{"formula": "tetragonal Y₂Be₂GeO₇", "sg": "P4̄2₁m", "case": "(201) facet, terminated by a half layer of O over a half layer of O and O, from the bulk band edges", "xc": "r²SCAN", "IP [eV]": 6.95}
{"formula": "monoclinic V₇Al₄₅", "sg": "C2/m", "case": "(100) facet, terminated by a half layer of V over Al", "xc": "r²SCAN", "E_vac − E_F [eV]": 4.06}
{"formula": "Ba3Al2Sn2", "sg": "Immm", "case": "(013) surface, ending in Ba over Al", "xc": "r²SCAN", "tensile surface stress τ averaged over in-plane directions [N/m]": 0.4}
{"formula": "thortveitite-type Y₂Si₂O₇", "case": "Y-site Pr (Pr_Y), in the growth environment that most promotes this defect", "xc": "r2SCAN with HSE06 band edges", "formation energy for E_F in the middle of the band gap [eV]": 0.34}
{"formula": "trigonal ordered ZnTe₀.₅Se₀.₅", "sg": "P3m1", "case": "antisite Se on the Te sublattice (Se_Te), in the growth environment that most promotes this defect", "xc": "r2SCAN+rVV10 with HSE06 band edges", "formation energy for E_F in the middle of the band gap [eV]": -0.08}
{"formula": "monoclinic C₈H₈Cu₂N₈", "sg": "P2₁/c", "case": "(011) facet, terminated by N over N₂H", "xc": "r2SCAN+rVV10", "surface relaxation Δz of the outer N atoms (relative to the slab center, outward positive) [Å]": -0.58}
{"formula": "rhombohedral InSb₂Te₄", "sg": "R3̄m", "case": "(0001) facet, terminated by Te over Sb", "xc": "r2SCAN+rVV10", "specific surface energy [J m-2]": 0.17}
{"formula": "alpha-Bi₂Ti₄O₁₁", "case": "(100) facet, terminated by a half layer of BiO over a half layer of O, a half layer of O, a half layer of BiO and Ti", "xc": "r²SCAN", "occupied surface-state energy relative to the VBM [eV]": 0.10, "tensile surface stress τ averaged over in-plane directions [N/m]": 0.7}
{"formula": "YAB (YAl₃(BO₃)₄)", "sg": "R32", "case": "Y-site Mg (Mg_Y), in the growth environment that most promotes this defect", "xc": "r2SCAN with HSE06 band edges", "remark": "further charges may be stable", "ΔE_f(q = 0) with the Fermi energy at the VBM [eV]": 1.76, "ΔE_f(q = -1) with the Fermi energy at the VBM [eV]": 3.10}
{"formula": "monoclinic C₁₀H₁₀Cl₄MnN₂", "sg": "C2/c", "case": "(221̄) facet, terminated by H (out of HCl) over a half layer of H, Cl (out of HCl) and CH", "xc": "r2SCAN+rVV10", "computed electronic band gap of the surface [eV]": 0.33}
{"formula": "LiZn(CO3)(OH)", "sg": "Pmn21", "case": "F on O's site, site 2a at 0 0.53 0.94", "xc": "HSE06", "charge-state transition level (1+/1-) referenced to the VBM [eV]": 4.01, "charge-state transition level (1+/1-) under the CBM [eV]": 1.92}
{"formula": "monoclinic Sr₂Bi₂O₂Se₃", "sg": "C2/m", "case": "O-site N (N_O)", "xc": "r2SCAN with HSE06 band edges", "charge-state transition level (3+/0) referenced to the VBM [eV]": 0.01, "charge-state transition level (3+/0) under the CBM [eV]": 1.69, "charge-state transition level (0/1-) referenced to the VBM [eV]": 0.32, "charge-state transition level (0/1-) under the CBM [eV]": 1.37}
{"formula": "cubic SrBe₁₃", "sg": "Fm3̄c", "case": "(110) facet, terminated by Be over 2 Be", "xc": "r²SCAN", "surface relaxation Δz of the outer Be atoms (relative to the slab center, outward positive) [Å]": -0.25}
{"formula": "triclinic ordered In₀.₅Ga₁.₅O₃", "sg": "P1̄", "case": "(011) facet, terminated by Ga over O, from the bulk band edges", "xc": "HSE06", "electron affinity χ [eV]": 5.34}
{"formula": "orthorhombic AgCrHfS₄", "sg": "Imma", "case": "(001) facet, terminated by 2 S over 2 Hf, from the bulk band edges", "xc": "HSE06", "electron affinity χ [eV]": 4.56}
{"formula": "trigonal Bi₄GeTe₇", "sg": "P3̄m1", "case": "neutral vacant Te site (Va_Te), 2c site (0, 0, 0.22), under Te-rich conditions", "xc": "r2SCAN+rVV10", "formation energy of the unrelaxed defect [eV]": 1.90, "ΔM_tot [μB]": 0.0}
{"formula": "hexagonal MnInO₃", "sg": "P6₃/mmc", "case": "(101̄1) facet, terminated by a half layer of In over 2 O", "xc": "r2SCAN+U", "surface relaxation Δz of the outer In atoms (relative to the slab center, outward positive) [Å]": -0.51}
{"formula": "tetragonal Sr₄Bi₂O", "sg": "I4/mmm", "case": "(001) facet, terminated by Sr over Bi, from the bulk band edges", "xc": "r2SCAN+rVV10", "IP [eV]": 3.80}
{"formula": "monoclinic Pr₂(HPO₃)₃·H₂O", "sg": "P2₁/c", "case": "native Pr interstitial (Prᵢ)", "xc": "r2SCAN with HSE06 band edges", "remark": "4f levels left out", "charge-state transition level (0/1-) referenced to the VBM [eV]": 5.18, "charge-state transition level (0/1-) under the CBM [eV]": 2.24, "charge-state transition level (1-/2-) referenced to the VBM [eV]": 5.47, "charge-state transition level (1-/2-) under the CBM [eV]": 1.96, "charge-state transition level (2-/3-) referenced to the VBM [eV]": 5.73, "charge-state transition level (2-/3-) under the CBM [eV]": 1.69}
{"formula": "4H-SiC", "sg": "P63mc", "case": "Cr on Si's site, site 2b at 1/3 2/3 0.25", "xc": "r2SCAN with HSE06 band edges", "photoluminescence linewidth at 300 K for recombination of a conduction-band electron with the defect in charge state +1 [eV]": 0.43}
{"formula": "BaCu8P4", "sg": "I4/m", "case": "(350) surface, ending in Cu2P2 over BaCu4", "xc": "r²SCAN", "E_vac − E_F [eV]": 4.47}
{"formula": "orthorhombic LiSiB₆", "sg": "Cmce", "case": "(001) facet, terminated by LiB₂ over B", "xc": "r²SCAN", "specific surface energy [J m-2]": 3.04}
{"formula": "orthorhombic ScPtP", "sg": "Pnma", "case": "(001) facet, terminated by Pt over P", "xc": "r²SCAN", "tensile surface stress τ averaged over in-plane directions [N/m]": 1.5}
{"formula": "monoclinic AgVP₂S₆", "sg": "P2/c", "case": "(100) facet, terminated by S over 2 S", "xc": "r2SCAN+rVV10", "cleavage energy [meV/Å^2]": 17.7, "tensile surface stress τ averaged over in-plane directions [N/m]": 0.0}